Computed values

| compound | space group | case | theory | result |
|---|---|---|---|---|
| orthorhombic NiGe | Pnma | (010) surface, 5.2 Å film | GGA-PBE | mean nearest-neighbor separation 2.335 Å; height difference between the highest and lowest nuclei in the film 3.374 Å; minimum interatomic distance 2.332 Å |
| NbTiO4 | P-42_1m | - | GGA-PBE | formation energy per atom -2.77 eV atom⁻¹ |